formula  space group  functional  result
Rb3VO3Se  R3c  r2SCAN+rVV10  m* of holes parallel to the (001) plane 11 m_0; effective hole mass along the crystallographic c axis 24 m_0
K3Na4Hg4  Immm  DFT-r2SCAN  N(EF) including spin-orbit coupling 0.41 per eV per atom
BaMg2Al  Cmcm  DFT-r2SCAN  optical dielectric constant (real part, 633 nm) -5.7; imaginary part of the dielectric function at 633 nm 23
Hf2Cr3Ir  P6_3/mmc  DFT-r2SCAN  nearest-neighbour spacing d(Cr–Cr) 2.44 Å; Cr–Ir nearest-neighbor distance 2.62 Å; Hf–Ir nearest-neighbor distance 2.97 Å
Y8Sn3SbTe4  R-3m  r2SCAN+rVV10  calculated Eg (with SOC) 0.00 eV
CaYAg2Ga4  Amm2  DFT-r2SCAN  nearest-neighbour spacing d(Ga–Ga) 2.56 Å; Ag–Ga nearest-neighbor distance 2.74 Å; Y–Ga nearest-neighbor distance 3.05 Å; Ca–Ag nearest-neighbor distance 3.06 Å
Tl3CuAu2Cl9  P-3m1  r2SCAN+rVV10  enthalpy of formation -0.83 eV atom⁻¹
CuZn2Ta2O8  C2/c  DFT-r2SCAN  atomic volume 11.2 A^3/atom
MgRhSi3  Imm2  DFT-r2SCAN  number of electrons in occupied 4d states per Rh atom 8.6; band center ε_4d − EF of occupied Rh states -3.69 eV; number of electrons in occupied 3p states per Si atom 2.9; band center ε_3p − EF of occupied Si states -4.70 eV
Co3Pd3Pt2  Cmmm  DFT-r2SCAN  N(EF) including spin-orbit coupling 0.63 per eV per atom
Zr3Ir2PtAl3  P-62m  DFT-r2SCAN  electronic DOS at the Fermi energy 0.41 per eV per atom
K4Re2OCl10  I4/mmm  DFT-HSE06  calculated Eg 2.63 eV